Simulation summary

When the second intermediate in the aqueous cleavage of the Ti-O bond of Ti(OH)3-OTi(OH)3 (a cluster model of TiO2) by HF2⁻ (4 further explicit waters, etchant at 1 mol/L, a path on which the metal first binds the new group; at this point: with the bond whole and a new group other than water on the metal) is calculated with ωB97M-V/SMD//B3LYP-D4, the Wiberg bond index of the Ti–O bond to the leaving group is 1.26, the charge of the central Ti in Knizia's intrinsic atomic orbital scheme is 1.51 e and the IAO partial charge of the leaving oxygen atom is -0.72 e.